First-principles data

We ran r2SCAN+D3(BJ) on TaWS3Te (space group No. 156) (uniaxial strain ε = +1% along [1-100]) and found that its density of states within about 0.2 eV of the Fermi level is 0.426 states/eV per atom, its energy relative to the unstrained cell is 1.214 meV/atom and its uniaxial stress, positive in tension is 1.875 GPa.
When ordered ScSe0.5S0.5 (space group No. 160) is calculated with MS2, the formation energy is -1.89 eV per atom.
When intermetallic NbAu4 (space group No. 12) is calculated with vdW-DF-C09, the computed band gap is 0.00 eV.
When Na4Ca4As3P (space group No. 215) is calculated with HLE16, the electron effective mass is 1.02 electron masses.
When ordered Mg0.5Cd0.5S (space group No. 115) is calculated with r²SCAN (remark: without LO-TO splitting), the highest zone-center phonon is 371 cm⁻¹.
We ran EAM (force field) on intermetallic MgPd5 (space group No. 65) (under biaxial strain of -1.2% in the (001) plane) (remark: without LO-TO splitting) and found that its highest zone-center phonon is 346 cm⁻¹.
When the nickel silver germanide Ni2AgGe (space group No. 123) is calculated with GGA-PBEsol (remark: without LO-TO splitting), the highest zone-center phonon is 262 cm⁻¹.
When ordered Si0.5Ge0.25Sn0.25 (space group No. 160) (under biaxial strain of +1.6% in the (0001) plane) is calculated with r2SCAN-L, the volume is 24.7 Å³ per atom.
When ordered Sr0.5Ca0.5O (space group No. 166) is calculated with mBJ, the hole mass (harmonic mean over directions) is 1.102 m_e.
When Pb4CGe3 (space group P-4m2) is calculated with HSE12, the density of states within about 0.2 eV of the Fermi level is 0.190 states/eV per atom.
When MoRu3Al2 (space group P4/mmm) is calculated with r²SCAN, the computed band gap is 0.00 eV.
We ran PET-MAD-S 1.6 (machine-learned potential) on NaLuPo2 (space group R-3m) and found that its formation energy is -1.20 eV per atom.
We ran GGA-PBEsol on Hf2GeN4 (space group No. 122) (uniaxial strain ε = -2.4% along [001]) and found that its computed smallest direct gap is 1.451 eV.
We ran HSE on the iron cobalt platinum nitride FeCo2PtN (space group No. 123) and found that its computed band gap is 0.00 eV.
When BSe (space group No. 166) is calculated with DD-r2SCANH (remark: doubtful: the cell may not be fully relaxed), the computed band gap is 2.80 eV.
We ran GGA-PBEsol on TiCoGe2Si2 (space group No. 160) (remark: without LO-TO splitting) and found that its highest zone-center phonon is 421 cm⁻¹.
We ran GGA-PBEsol on InAl4Sb5 (space group Imm2) (+3% biaxial strain in the (001) plane) (remark: doubtful) and found that its static dielectric constant is 15.1.
We ran PET-OMat-S+D3(BJ) (machine-learned potential) on Li2AcGaSe3S (space group Cm) and found that its formation energy is -1.37 eV per atom.
We ran MS-PBEl on InSbO4 (space group No. 216) and found that its volume is 30.1 Å³ per atom.
When Ga2Al3P3Sb2 (space group No. 160) is calculated with HSE, the computed smallest direct gap is 0.503 eV and the hole mass (harmonic mean over directions) is 0.225 m_e.
When intermetallic YNi2Zn (space group No. 166) is calculated with GGA-PBEsol, the bulk modulus is 99 GPa.
We ran PBEsol+D3 on the aluminum telluride AlTe (space group No. 166) ((0001) biaxial strain, ε∥ = +1.5%, ε⊥ = 0) and found that its computed smallest direct gap is 1.086 eV.
We ran MACE-MPA-0 (machine-learned potential) on intermetallic W2PtNi (space group No. 25) (remark: without LO-TO splitting) and found that its highest zone-center phonon is 178 cm⁻¹.
We ran HSE on Ga2Al3P4As (space group No. 44) and found that its computed smallest direct gap is 2.251 eV.